DFT results

compound; system; theory; remark; energy of the transition state less that on the clean surface, both relative to the gas [eV]
surface reaction SiH2Cl2* → SiH2Cl* + Cl* on NiSi (111), Ni/Si-terminated, carrying 1.9 Cp per nm² beforehand; surface cell area 1.54 nm²; rev-vdW-DF2; "this method missed its lab check on clean surfaces' barriers; getting through the layer probably has a higher barrier; only an estimate, as no saddle converged; the clean surface's cell may differ in width; the clean surface's value is doubtful; it binds differently on the clean surface"; -0.34
dissociation of adsorbed (CH3)2NNH2 into adsorbed CH3N(CH2)NH2 and H on Rh(111) at an EtCp precoverage of 1.9 nm⁻²; surface cell area 1.57 nm²; rev-vdW-DF2; "this method missed its lab check on clean surfaces' barriers; the clean surface's cell may differ in width"; 0.58
dissociation of adsorbed AlH(CH3)2 into adsorbed AlH(CH3) and CH3 on Al-terminated RuAl(100) with 13.0 preadsorbed F atoms per nm²; surface cell area 1.07 nm²; rev-vdW-DF2; "this method missed its lab check on clean surfaces' barriers; the barrier may be too high, as the path starts above the reactants' lowest state; the saddle has no imaginary mode on a rigid slab; the surface itself rearranges; the layer rearranges into a higher form than its reference, and a lower one may exist; the saddle is mainly another motion than the bond's breaking; it binds differently on the clean surface"; 0.82
Ir(acac)3* → Ir(acac)2* + acac* on Al-precovered Ir(211) (4.4 Al/nm²); 1.82 nm² cell, acac: acetylacetonate; optB88-vdW//rev-vdW-DF2; "the same calculation in rev-vdW-DF2 missed its lab check on clean surfaces' barriers; DFT didn't follow the whole path; the clean surface's value is doubtful"; -0.04
reaction Cu(hfac)2* + H* → Cu(hfac)* + Hhfac* on Al-terminated θ-CuAl2(001) precovered with 10.9 H per nm²; 1.83 nm² cell, Hhfac: hexafluoroacetylacetone (enol), hfac: hexafluoroacetylacetonate; RPBE//rev-vdW-DF2; "the surface itself rearranges; the layer rearranges into a higher form than its reference, and a lower one may exist; only an estimate, as no saddle converged; the clean surface's cell may differ in width; it binds differently on the clean surface"; 2.22
reaction Co(acac)3* → Co(CH3C(O)CHC(CH2)O)(acac)2* + H* on Co/Si-terminated CoSi(100) precovered with 1.3 acac per nm²; 1.56 nm² cell, acac: acetylacetonate; RPBE//rev-vdW-DF2; it binds differently on the clean surface; 1.98
Si2H6* → 2 SiH3* on Ni-precovered, Si-terminated NiSi2(111) (15.6 Ni nm⁻²); surface cell area 1.15 nm²; rev-vdW-DF2; "this method missed its lab check on clean surfaces' barriers; the surface itself rearranges; it binds differently on the clean surface"; -2.77
the reaction Ru(C2H5)Cp(CO)2* → Ru(C2H4)Cp(CO)2* + H* on Ru(10-15) precovered with 4.1 C2H5 per nm²; 1.69 nm² cell; optB88-vdW//rev-vdW-DF2; "the same calculation in rev-vdW-DF2 missed its lab check on clean surfaces' barriers; it binds differently on the clean surface"; 1.23
reaction SiH3N(CH3)2* → N(CH3)2* + SiH3* on Si-terminated IrSi(011) (axes b < a < c) precovered with 7.6 Cl per nm²; surface cell area 1.57 nm²; RPBE//rev-vdW-DF2; "the layer rearranges into a higher form than its reference, and a lower one may exist; it binds differently on the clean surface; the clean surface's value is doubtful"; 3.93
the reaction chd* → cyclo[CH2CHCHCHCHCH]* + H* on Mo(110) precovered with 1.1 PhMe per nm²; 1.75 nm² cell, chd: 1,3-cyclohexadiene; rev-vdW-DF2; "this method missed its lab check on clean surfaces' barriers; the clean surface's cell may differ in width"; 0.16
decomposition of surface-bound AlCl3F to surface-bound AlCl3 and F on Al-terminated Al3Ta(110) bearing an F precoverage of 8.6 per nm²; surface cell area 1.4 nm²; RPBE//rev-vdW-DF2; "the surface itself rearranges; only an estimate, as no saddle converged; it binds differently on the clean surface"; 1.94
the reaction Sc(MeCp)3* → Sc(MeCp)2* + (MeCp)* on Al/Sc-terminated Al3Sc(111) precovered with 15.3 Al per nm²; 2.03 nm² cell; optB88-vdW//rev-vdW-DF2; "the same calculation in rev-vdW-DF2 missed its lab check on clean surfaces' barriers; the barrier may be too high, as the path starts above the reactants' lowest state; only an estimate, as no saddle converged; the clean surface's value is doubtful"; 0.46
Si3H8(ad) → SiH3SiHSiH3(ad) + H(ad) on RuSi(110) (CsCl prototype, Ru/Si-terminated) with TMM precoverage 2.1 nm⁻²; 0.97 nm² cell, tmm: trimethylenemethane; optB88-vdW//rev-vdW-DF2; "the same calculation in rev-vdW-DF2 missed its lab check on clean surfaces' barriers; the barrier may be far too high, as the path may not begin at the reactant's lowest pose; the clean surface was searched harder than the layer"; 0.74
reaction Co(EtCp)2* → Co(cyclo[C(CHCH3)CHCHCHCH])(EtCp)* + H* on Si-terminated CoSi2(111) precovered with 8.1 H per nm²; surface cell area 1.49 nm²; optB88-vdW//rev-vdW-DF2; "the same calculation in rev-vdW-DF2 missed its lab check on clean surfaces' barriers; the layer has a lower arrangement that the search missed; it binds differently on the clean surface"; 0.18
the reaction Ti(N(CH3)2)4* → Ti(N(CH3)2)3* + N(CH3)2* on Si-terminated C54-TiSi2(111) precovered with 8.8 Si per nm²; 1.82 nm² cell; RPBE//rev-vdW-DF2; "the barrier may be far too high, as the path may not begin at the reactant's lowest pose; the search may have missed a lower arrangement of the layer; the clean surface was searched harder than the layer; it binds differently on the clean surface; the clean surface's cell may differ in width"; 0.52
reaction Ni(iPr-amd)2* → Ni(CH3CH(CH2)NC(CH3)NCH(CH3)CH3)(iPr-amd)* + H* on Al/Ni-terminated NiAl(110) precovered with 21.9 Ni per nm²; 1.64 nm² cell, iPr-amd: N,N'-diisopropylacetamidinate; RPBE//rev-vdW-DF2; "the barrier may be far too high, as the path may not begin at the reactant's lowest pose; the surface itself rearranges; the program warned about an electronic state; the clean surface was searched harder than the layer; it binds differently on the clean surface"; -1.92
elementary step SiH2Cl2* → SiH2Cl* + Cl* on NbSi2(10-12) (Si termination) with CH3 pre-adsorbed at 7.8 per nm²; surface cell area 1.53 nm²; RPBE//rev-vdW-DF2; "the surface itself rearranges; the layer rearranges into a higher form than its reference, and a lower one may exist; may include a further rebuilding of the surface; it binds differently on the clean surface"; 1.93
SiCl4* → SiCl3* + Cl* over Ni-terminated δ-phase Ni2Si(100) (setting b < a < c) carrying 22.9 Ni atoms nm⁻²; surface cell area 1.05 nm²; r²SCAN+rVV10//rev-vdW-DF2; "the same calculation in rev-vdW-DF2 missed its lab check on clean surfaces' barriers; may include the slab's own magnetism; the saddle is mainly another motion than the bond's breaking; the clean surface's value is doubtful; further bonds break past the saddle"; -0.25
the reaction AlH(CH3)2* → AlH(CH3)* + CH3* on Al/Ir-terminated IrAl(110) precovered with 7.8 Cl per nm²; 1.02 nm² cell; optB88-vdW//rev-vdW-DF2; "the same calculation in rev-vdW-DF2 missed its lab check on clean surfaces' barriers; the saddle has no imaginary mode on a rigid slab; the surface itself rearranges; the layer rearranges into a higher form than its reference, and a lower one may exist; the barrier may be too low, as DFT didn't follow the whole path; it binds differently on the clean surface"; 1.38
decomposition of SiH2Cl2* to SiHCl2* + H* over silicon-terminated tetragonal WSi2(112) with preadsorbed bromine (6.4 atoms/nm²); surface cell area 1.24 nm²; r²SCAN+rVV10//rev-vdW-DF2; "the same calculation in rev-vdW-DF2 missed its lab check on clean surfaces' barriers; the layer has a lower arrangement that the search missed; the barrier may be too high, as the path starts above the reactants' lowest state; the surface itself rearranges; the layer rearranges into a higher form than its reference, and a lower one may exist; it binds differently on the clean surface"; 1.51
reaction Al(C2H5)3* → Al(C2H5)2* + C2H5* on Al-terminated γ-TiAl(110) precovered with 17.5 F per nm²; surface cell area 1.37 nm²; rev-vdW-DF2; "this method missed its lab check on clean surfaces' barriers; the layer has a lower arrangement that the search missed; the barrier may be too high, as the path starts above the reactants' lowest state; the surface itself rearranges; the search may have missed a lower arrangement of the layer; may include a further rebuilding of the surface; it binds differently on the clean surface"; 0.81
reaction Pt(CH3)3(Cp)* → Pt(CH2)(CH3)2(Cp)* + H* on Si-terminated PtSi(011) (axes b < a < c) precovered with 15.8 Si per nm²; surface cell area 1.58 nm²; optB88-vdW//rev-vdW-DF2; "the same calculation in rev-vdW-DF2 missed its lab check on clean surfaces' barriers; the search may have missed a lower arrangement of the layer; it binds differently on the clean surface"; 0.71
step MoO2Br2* + H* -> MoO2Br* + HBr* on Si-terminated tetragonal MoSi2(112) at 7.3 H per nm² precoverage; surface cell area 1.24 nm²; RPBE//rev-vdW-DF2; "the surface itself rearranges; the layer rearranges into a higher form than its reference, and a lower one may exist; the clean surface's value is doubtful"; 0.79